Calculated properties

compound  space group  case  functional  remark  surface energy [J/m2]
Ho₂MgTe₄  Fd3̄m, #227  (310) face  r²SCAN+rVV10  -  0.63
Sc₂Zr₃N₄  C2/m, #12  (103) face  DFT-r2SCAN  -  1.55
Cu₂HgGeTe₂Se₂  C2, #5  (001) face  r²SCAN+rVV10  -  0.49
Mg16HfSn7Ge8P32  I-4  (211) surface  DFT-r2SCAN  may be polar  0.90